At the r2SCAN on HSE06 geometries level, the point defect In_P in InP (indium(III) phosphide) (charge -1, spin 1/2, about Cs symmetry, nucleus: P with 4 In at 2.56 to 2.57 Å, 4.26 Å from the atom with the most spin, mean of 2 alike) (remark: the isotropic part lacks core polarization) shows an isotropic ³¹P hyperfine coupling a of 92.6 MHz and an axial ³¹P hyperfine coupling b (A∥ = a + 2b) of 20.4 MHz. At the DD-PBE0 on HSE06 geometries level, the point defect Hf_Ga in GaP (gallium(III) phosphide) (charge -1, spin 1, about C3v symmetry, nucleus: P with 3 Ga at 2.34 Å and 1 Hf at 2.49 Å, 2.49 Å from the atom with the most spin) (remark: the isotropic part lacks core polarization) shows an isotropic ³¹P hyperfine coupling a of -32.8 MHz and an axial ³¹P hyperfine coupling b (A∥ = a + 2b) of -0.60 MHz. At the PBEsol on HSE06 geometries level, the (P_Si–La_Hf) defect complex in hafnon (hafnium orthosilicate) (charge -1, spin 1/2, about C1 symmetry, nucleus: P with 4 O at 1.58 to 1.68 Å, part of the defect and with the most spin) (remark: this charge is never the stable one; the isotropic part lacks core polarization; in a test radical the isotropic part was over 25% off the all-electron value) shows an isotropic ³¹P hyperfine coupling a of 2602 MHz and an axial ³¹P hyperfine coupling b (A∥ = a + 2b) of 118 MHz. According to PBEsol on HSE06 geometries, the (Sb_Si–P_Ge) defect complex in zinc-blende Si0.5Ge0.5 (an ordered alloy, charge +1, spin 1/2, about C3v symmetry, nucleus: P with 3 Si at 2.29 Å and 1 Sb at 2.76 Å, part of the defect and with the most spin) (remark: the isotropic part lacks core polarization; in a test radical the isotropic part was over 25% off the all-electron value) has an isotropic ³¹P hyperfine coupling a of 409 MHz and an axial ³¹P hyperfine coupling b (A∥ = a + 2b) of 62.3 MHz.